Computed values

Calculations on Ba4Ti8As8O3 in No. 123 with r2SCAN yield a bulk modulus of 74 GPa.

With r2SCAN+rVV10, we obtain for CsGaSe3 in No. 148 a bulk modulus of 11 GPa.

Calculations on LiSrAlF6 in P-31c with r2SCAN yield a bulk modulus of 66 GPa.

With r2SCAN+rVV10, we obtain for Ti3Au2ZnAl6 in No. 123 a bulk modulus of 132 GPa.

Calculations on LuCo2B2 in No. 139 with r2SCAN yield a bulk modulus of 153 GPa.

Calculations on Pt2TiO6 in No. 136 with r2SCAN yield a bulk modulus of 257 GPa.

Calculations on ordered W0.5Mo0.5 in No. 65 with r2SCAN yield a bulk modulus of 297 GPa.

Calculations on CoNi12Ga2Sb in I4/mmm with r2SCAN yield a bulk modulus of 199 GPa.

Calculations on PuO2(SO4) in No. 14 with r2SCAN+rVV10 yield a bulk modulus of 26 GPa.

With r2SCAN, we obtain for Sr26SiO27 in R3m a bulk modulus of 86 GPa.

Calculations on La16Ni7GaO24F16 in No. 2 with r2SCAN+U yield a bulk modulus of 104 GPa.

Calculations on TaW3C3 in Pm-3m with r2SCAN yield a bulk modulus of 356 GPa.